{"compound": "Nb4GaC2 (0001) surface", "space_group": "No. 194", "method": "the study of adsorption in HSE06 (starting from r²SCAN's structures)", "oxygen adsorption energy calculated with the HSE06 hybrid functional [eV]": -2.635}
{"compound": "ordered Mg0.25Zn0.75Te (102) surface", "space_group": "No. 121", "method": "the study of adsorption in HSE06 (starting from r²SCAN+rVV10's structures)", "oxygen adsorption energy calculated with the HSE06 hybrid functional [eV]": 1.60, "sulfur adsorption energy calculated with the HSE06 hybrid functional [eV]": 0.46, "HSE06 adsorption energy difference ΔE_O* − ΔE_S* [eV]": 1.13}
{"compound": "zinc-blende AlAs", "space_group": "F-43m", "system": "(110) surface", "method": "the study of adsorption in HSE06 (starting from r²SCAN's structures)", "oxygen adsorption energy calculated with the HSE06 hybrid functional [eV]": 0.41, "sulfur adsorption energy calculated with the HSE06 hybrid functional [eV]": -0.02, "HSE06 adsorption energy difference ΔE_O* − ΔE_S* [eV]": 0.427}
{"compound": "orthorhombic MgSiN2 (010) surface", "method": "the study of adsorption in HSE06 (starting from r²SCAN's structures)", "oxygen adsorption energy calculated with the HSE06 hybrid functional [eV]": 1.65, "sulfur adsorption energy calculated with the HSE06 hybrid functional [eV]": -0.33, "HSE06 adsorption energy difference ΔE_O* − ΔE_S* [eV]": 1.977}
{"compound": "GeIrSe (100) surface", "space_group": "No. 4", "method": "the study of adsorption in HSE06 (starting from r²SCAN+rVV10's structures)", "oxygen adsorption energy calculated with the HSE06 hybrid functional [eV]": 1.32, "sulfur adsorption energy calculated with the HSE06 hybrid functional [eV]": -0.52, "HSE06 adsorption energy difference ΔE_O* − ΔE_S* [eV]": 1.84}
{"compound": "Cr5B3", "space_group": "I4/mcm", "system": "(213) surface", "method": "the study of adsorption in HSE06 (starting from r²SCAN's structures)", "oxygen adsorption energy calculated with the HSE06 hybrid functional [eV]": -1.80, "nitrogen adsorption energy calculated with the HSE06 hybrid functional [eV]": -2.06, "HSE06 adsorption energy difference ΔE_N* − ΔE_O* [eV]": -0.256}
{"compound": "SrAl2Te2Se2", "space_group": "Cccm", "system": "(011) surface", "method": "the study of adsorption in HSE06 (starting from r²SCAN+rVV10's structures)", "oxygen adsorption energy calculated with the HSE06 hybrid functional [eV]": 0.73, "sulfur adsorption energy calculated with the HSE06 hybrid functional [eV]": 0.21, "HSE06 adsorption energy difference ΔE_O* − ΔE_S* [eV]": 0.52}
{"compound": "Nb3Te (110) surface", "space_group": "No. 223", "method": "the study of adsorption in HSE06 (starting from r²SCAN's structures)", "oxygen adsorption energy calculated with the HSE06 hybrid functional [eV]": -2.166}
{"compound": "La2GeSe (110) surface", "space_group": "No. 123", "method": "the study of adsorption in HSE06 (starting from r²SCAN+rVV10's structures)", "oxygen adsorption energy calculated with the HSE06 hybrid functional [eV]": -0.97, "sulfur adsorption energy calculated with the HSE06 hybrid functional [eV]": -1.89, "HSE06 adsorption energy difference ΔE_O* − ΔE_S* [eV]": 0.91}
{"compound": "Cu2CdSnTeS3 (010) surface", "space_group": "No. 8", "method": "the study of adsorption in HSE06 (starting from r²SCAN+rVV10's structures)", "oxygen adsorption energy calculated with the HSE06 hybrid functional [eV]": 1.97, "sulfur adsorption energy calculated with the HSE06 hybrid functional [eV]": 0.46, "HSE06 adsorption energy difference ΔE_O* − ΔE_S* [eV]": 1.509}
{"compound": "Sc3MgAg4", "space_group": "P4/mmm", "system": "(110) surface", "method": "the study of adsorption in HSE06 (starting from r²SCAN's structures)", "oxygen adsorption energy calculated with the HSE06 hybrid functional [eV]": -2.754}
{"compound": "Ag2MgSiS4 (010) surface", "space_group": "No. 31", "method": "the study of adsorption in HSE06 (starting from r²SCAN's structures)", "oxygen adsorption energy calculated with the HSE06 hybrid functional [eV]": 1.59, "sulfur adsorption energy calculated with the HSE06 hybrid functional [eV]": 1.34, "HSE06 adsorption energy difference ΔE_O* − ΔE_S* [eV]": 0.25}